B2GP-PLYP-D3(BJ)//ωB97X-D3(BJ) run on the gas-phase dissociative ionization e⁻ + PH2(NCO) → PH(NCO)⁺ + H + 2 e⁻ (remark: not checked against measurements) finished: thermochemical onset at 0 K = 11.68 eV
r2SCAN-D4//ωB97X-D3(BJ) run on the gas-phase dissociative electron attachment e⁻ + BMe2(OSiMe3) → BMe2⁻ + OSiMe3 (remark: not checked against measurements) finished: thermochemical onset at 0 K = 6.22 eV
PBE0-D3(BJ)//ωB97X-D3(BJ) run on gas-phase dissociative electron attachment e⁻ + RuEt(CO) → Ru(CO) + C2H5⁻ (remark: not checked against measurements) finished: thermochemical onset at 0 K = 2.77 eV
PBE0-D3(BJ)//ωB97X-D3(BJ) run on dissociation of an isolated MoO₂Br₂ molecule into MoO₂Br and Br⁻ upon capture of a free electron (remark: not checked against measurements) finished: thermochemical onset at 0 K = 0.35 eV
r2SCAN-D4//ωB97X-D3(BJ) run on the gas-phase dissociative ionization e⁻ + MoCl5(NCO) → MoCl4(NCO)⁺ + Cl + 2 e⁻ (remark: not checked against measurements) finished: thermochemical onset at 0 K = 10.37 eV
ωB97M-V//ωB97X-D3(BJ) run on gas-phase dissociative ionization e⁻ + GaCpCl2 → GaCpCl + Cl⁺ + 2 e⁻ (remark: not checked against measurements) finished: thermochemical onset at 0 K = 17.08 eV
PBE0-D3(BJ)//ωB97X-D3(BJ) run on gas-phase ion-pair formation e⁻ + IrCp(CO)(NCMe) → IrCp(CO)⁻ + MeCN⁺ + e⁻, NCMe: acetonitrile (remark: not checked against measurements) finished: thermochemical onset at 0 K = 11.95 eV
B2GP-PLYP-D3(BJ)//ωB97X-D3(BJ) run on reaction MnBr(CO)₄(g) + e⁻ → Mn(CO)₄⁻(g) + Br(g) (remark: not checked against measurements; the double hybrid and the other functionals disagree) finished: thermochemical onset at 0 K = -0.06 eV